First-principles data

compound, space group, system, method, electronic density of states near the Fermi level (within about 0.4 eV) [states/eV per atom]
Nb2C (diniobium carbide), "P-3m1, #164", "In(Nb) center, 1 in 18", SG4, 0.477
SnZrHfN, "P-6m2, #187", "neutral Vac(N) center, 32-atom cell", r2SCAN+SOC, 0.433
Pd3RhHf4, "Pm, #6", "Zn(Pd) center (site 2 of 3), 1 in 12", optB88-vdW, 0.770
PtSnTaS6, -, "neutral Vac(S) center (next to 1 Ta) in a sheet, 27-atom cell", rev-vdW-DF2, 0.316